{"compound": "Cu", "space_group": "Fm-3m", "system": "ordered alloy with As on 1 of 16 Cu sites, neutral Cu15As cell of symmetry Im-3m", "method": "DFT-PBEsol", "average lattice constant a (per host unit cell) [Å]": 3.592}